Computed values

At the PBEsol level, LaNiGa2 (space group Cmmm) (+3.6% [010] uniaxial strain) shows an average DOS within approximately ±0.2 eV of the Fermi level of 0.700 states/eV per atom.
At the PBE level, HfIn3N4 (space group Pm-3m) shows an average DOS within approximately ±0.2 eV of the Fermi level of 0.263 states/eV per atom.
According to LDA, B2 cobalt aluminide has an average DOS within approximately ±0.2 eV of the Fermi level of 0.401 states/eV per atom, an average vF of 3.387 10⁵ m/s, a VRH shear modulus G of 123.3 GPa, a Hill-averaged Young's modulus of 309.2 GPa, a C11 of 322.5 GPa and a C12 of 153.2 GPa. Experimentally, CoAl (Pm-3m) has a Young's modulus of 300 GPa.
At the MS2 level, tetratantalum hafnium pentacarbide (space group C2/m) (-2.4% [010] uniaxial strain) shows an average DOS within approximately ±0.2 eV of the Fermi level of 0.259 states/eV per atom.